Simulation summary

Crystal; Symmetry; System; Method; Result
defect chalcopyrite zinc thiogallate; I-4, No. 82; uniaxial [100] strain of +1%, laterally clamped; DFT-r2SCAN; "hole mass (harmonic mean over directions) 0.495 m_e; energy relative to the unstrained cell 0.386 meV/atom; uniaxial stress, positive in tension 0.758 GPa"
MoTe2; -; sheet, +2.4% uniaxial strain along a shortest lattice vector; DFT-PBE; "energy relative to the unstrained cell 5.025 meV/atom; uniaxial stress, positive in tension 1.670 N/m"